Simulation summary

Q: What does DFT (PBE) give for LaSrSi4 (space group P2/c) (remark: doubtful: it includes the strain energy of another functional's geometry)?
A: The mixing energy relative to SrSi2 and LaSi2 in the I41/amd structure is 1.106 meV/atom.